rutile TiO2 (P42/mnm), Ga on Ti's site next to a vacancy of O, charge 0, spin 1/2, about C1 symmetry, nucleus: Ti with 6 O at 1.84 to 2.06 Å, 2.82 Å from the atom with the most spin by hybrid DFT (HSE06) (remark: hardly checked against measurements for such a metal; the defect's images may have set the spin's place; much of the isotropic part may be the PAW potential's error; the orbital term is left out, and may be large) → isotropic part of the ⁴⁷Ti hyperfine tensor 2.87 MHz
tetragonal SrTiO3 (I4/mcm), Ag on Ti's site, charge -1, spin 1, about C1 symmetry, nucleus: Ti with 6 O at 1.88 to 2.05 Å, 3.93 Å from the atom with the most spin, mean of 2 alike by hybrid DFT (HSE06) (remark: hardly checked against measurements for such a metal; some of the distortion may be the host's own) → isotropic part of the ⁴⁷Ti hyperfine tensor -4.78 MHz, A$_{dip}$(⁴⁷Ti) (A∥ = A$_{iso}$ + 2A_dip) -1.08 MHz